Formula; System; Theory; Remark; Result
H_fcc/Ru(0001) at θ_H = 1; "N atom (in C12H31MoN4, which has no bond to the surface; bonded to C and Mo; one of 2 alike) of reacted Mo(NtBu)2(NMe2)2 (turned into C12H31MoN4 (with H from the slab, with no bond to the surface)), adsorbate coverage of 0.63 per nm²"; PBEsol ΔSCF on r2SCAN+rVV10 geometries; "its lab check passed, but had no case like this; other products may be lower; a charge-transfer final state, so the main line may lie higher"; binding energy of the N 1s photoemission line (zero at the Fermi level, calibrated using one measured line) 397.82 eV
AlN(10-10), with one NH2 on each top Al and one H on each top N; N atom (bonded to 2 C and Hf) of intact adsorbed Hf(NMe2)4, coverage 1.08 per nm²; r2SCAN ΔSCF on r2SCAN+rVV10 geometries; its lab check passed, but had no case like this; "E_B(N 1s) (adsorbate-free surface E_vac = 0, calibrated to one experimental line) 401.22 eV; ΔE_B(N 1s) relative to the substrate line 0.35 eV; N 1s core-level shift excluding final-state screening, relative to the same line of the substrate -0.25 eV; final-state (screening) contribution to the N 1s binding energy shift from the substrate line 0.60 eV"
clean (100) surface of TiN; "surface N atom (bonded to 5 Ti, and to W of the adsorbate; level with the adsorbate-free surface's top heavy atom) beside intact adsorbed WCl5, adsorbate coverage of 0.86 per nm²"; RPBE ΔSCF on r2SCAN+rVV10 geometries; its lab check passed, but had no case like this; "binding energy of the N 1s photoemission line (zero at the Fermi level, calibrated using one measured line) 397.79 eV; ΔE_B(N 1s) relative to the substrate line 0.57 eV"
clean (111) surface of Cu2O; N atom (bonded to 2 C, and to Cu of the surface) of intact adsorbed pyridine, adsorbate coverage of 0.81 per nm²; PBEsol ΔSCF on r2SCAN+rVV10 geometries; "its lab check passed, but had no case like this; another termination may be more stable; the surface is metastable, as it has a lower form; includes a rearrangement of the slab; less sure, as electrons probably drifted into a level that the hole pulls down"; E_B(N 1s) (adsorbate-free surface E_vac = 0, calibrated to one experimental line) 405.52 eV
Si(100)-(2×1):Cl with Cl–Si–Si–Cl dimers; "N atom (in C6H18AlN3; bonded to 2 C and Al, and to Si of the surface) of reacted Al(NMe2)3 (turned into C6H18AlClN3 (with Cl from the slab, on Si)), adsorbate coverage of 0.85 per nm²"; HSE06 ΔSCF on r2SCAN+rVV10 geometries; "its lab check passed, but had no case like this; other products may be lower"; E_B(N 1s) (adsorbate-free surface E_vac = 0, calibrated to one experimental line) 404.65 eV
bare W(110) slab; "N atom (bonded to 2 C and Ta; one of 2 alike) of intact adsorbed Ta(NMe2)5, adsorbate coverage of 0.88 per nm²"; RPBE ΔSCF on r2SCAN+rVV10 geometries; "its lab check passed, but had no case like this; partly dissociated, with a bond stretched by over 18%; at best metastable, as a reacted form is lower; the hole is probably overscreened in this small cell; a charge-transfer final state, so the main line may lie higher"; binding energy of the N 1s photoemission line (zero at the Fermi level, calibrated using one measured line) 398.02 eV
hydroxylated α-cristobalite SiO2(101) (single silanols, 4.9 OH/nm²); "N atom (in CuH3N2; bonded to H, N and Cu) of the adsorbed product of the step O-Cu(hfac)* + N2H4 → O-Cu(NHNH2)* + Hhfac (earlier: Cu(hfac)2 binds at O-H and loses hfac as Hhfac), adsorbate coverage of 0.61 per nm²"; HSE06 ΔSCF on r2SCAN+rVV10 geometries; "its lab check passed, but had no case like this; the product may have lower forms; less sure, as electrons probably drifted into a level that the hole pulls down; about the mean of a spin-split line"; E_B(N 1s) (adsorbate-free surface E_vac = 0, calibrated to one experimental line) 406.23 eV
all-amorphous HfO2-on-In2O3 stack; "added N atom (bonded to 2 In at 2.04 to 2.08 Å and 2 Hf at 2.06 to 2.18 Å; 0.1 Å into the amorphous In2O3 from the interface) at an O vacancy with 2 N in place of 2 O beside it (charge +6; 0.7 Å into the amorphous In2O3 from the interface) in a stack"; r2SCAN ΔSCF on HSE06 geometries; "atoms' shifts narrowly missed their lab check; one small model of the interface; includes a wider rearrangement of the stack; an unsure alignment; atoms move off their sites; the defect has rebonded away from its first site"; N 1s peak position (binding energy, amorphous In2O3 VBM at zero, calibrated to one experimental peak) 394.38 eV
F/a-HfO2 at 6.7 F atoms nm⁻²; "N atom (bonded to 2 H and N, and to Hf of the surface; one of 2 alike) of intact adsorbed N2H4, adsorbate coverage of 0.84 per nm²"; HSE06 ΔSCF on r2SCAN+rVV10 geometries; "its lab check passed, but had no case like this; one small patch, and a learned potential made the glass; the surface is metastable, as it has a lower form; a bond of the surface opens"; E_B(N 1s) (adsorbate-free surface E_vac = 0, calibrated to one experimental line) 407.56 eV
clean (0001)-oriented α-Al2O3 surface; "N atom (bonded to 2 C and Ta; one of 3 alike) of intact adsorbed Ta(NMe2)5, adsorbate coverage of 0.73 per nm²"; PBEsol ΔSCF on r2SCAN+rVV10 geometries; "its lab check passed, but had no case like this; partly dissociated, with a bond stretched by over 18%; at best metastable, as a reacted form is lower"; E_B(N 1s) (adsorbate-free surface E_vac = 0, calibrated to one experimental line) 403.87 eV
TaN(001)–amorphous Al2O3–TaN(001) junction with O added at an areal density of 4.8 nm⁻²; "N atom (bonded to 6 Ta at 2.18 to 2.29 Å; 3.2 Å from the defect's centre; 4.4 Å into the electrode from the electrode's outer plane) at an N vacancy (4.4 Å into the electrode from the electrode's outer plane) in a stack"; PBEsol ΔSCF on r2SCAN geometries; "atoms' shifts narrowly missed their lab check; one small model of the interface; the stack has a lower, rebuilt form"; "N 1s CEBE (zero at E_F, scale calibrated to one measured line) 398.07 eV; N 1s XPS chemical shift from the mean line of the electrode interior in the defect-free stack -0.36 eV; N 1s binding energy shift due to initial-state effects, relative to the line averaged over the electrode interior before the defect is introduced -0.28 eV; final-state contribution to the N 1s core-level shift relative to the mean line inside the electrode without the defect -0.08 eV"
hydroxylated anatase TiO2(001), with 4.7 terminal OH per nm²; N atom (bonded to 2 C) of intact adsorbed 1,2,4-triazole, coverage 0.78 per nm²; r2SCAN ΔSCF on r2SCAN+rVV10 geometries; the real surface's full reconstruction is left out; E_B(N 1s) (adsorbate-free surface E_vac = 0, calibrated to one experimental line) 404.70 eV
hydroxylated bixbyite In2O3(111), with 3.4 bridging OH per nm²; "N atom (in C9H17N2Zr; bonded to 2 C and Zr, and to In of the surface) of the adsorbed product of the step O-H* + ZrCp(NMe2)3 → O-Zr(C5H5)(NMe2)2* + HNMe2, coverage 0.56 per nm²"; PBEsol ΔSCF on r2SCAN+rVV10 geometries; "its lab check passed, but had no case like this; the product may have lower forms"; E_B(N 1s) (adsorbate-free surface E_vac = 0, calibrated to one experimental line) 402.86 eV
bare Rh(111) slab; "N atom (in C2H5N; bonded to 2 C, and to 2 Rh of the surface) of the adsorbed product of the step NMe2* → MeN=CH2* + H* (earlier: NMe2 is adsorbed alone), adsorbate coverage of 1.01 per nm²"; RPBE ΔSCF on r2SCAN+rVV10 geometries; "its lab check passed, but had no case like this; the product may have lower forms"; binding energy of the N 1s photoemission line (zero at the Fermi level, calibrated using one measured line) 398.33 eV
β-Si3N4(0001) with 6.0 NH2 and 6.0 NH per nm²; "N atom (in a molecule with no bond to the surface; bonded to 2 C and Hf; accepting an H bond from N; one of 4 alike) of intact adsorbed Hf(NEtMe)4, coverage 0.67 per nm²"; r2SCAN ΔSCF on r2SCAN+rVV10 geometries; its lab check passed, but had no case like this; "E_B(N 1s) (adsorbate-free surface E_vac = 0, calibrated to one experimental line) 402.10 eV; ΔE_B(N 1s) relative to the substrate line 1.68 eV; N 1s core-level shift excluding final-state screening, relative to the same line of the substrate 1.42 eV; final-state (screening) contribution to the N 1s binding energy shift from the substrate line 0.26 eV"
amorphous HfO2 between TiN(001) electrodes; "added N atom (bonded to 3 Hf at 2.01 to 2.21 Å and 1 Ti at 2.37 Å; 2.4 Å into the amorphous HfO2 from the electrode's outer plane) at N on O's site (2.4 Å into the amorphous HfO2 from the electrode's outer plane) in a stack"; r2SCAN ΔSCF; "atoms' shifts narrowly missed their lab check; one small model of the interface; the stack has a lower, rebuilt form; includes a wider rearrangement of the stack"; "N 1s CEBE (zero at E_F, scale calibrated to one measured line) 396.48 eV; N 1s XPS chemical shift from the mean line of the electrode interior in the defect-free stack -0.64 eV"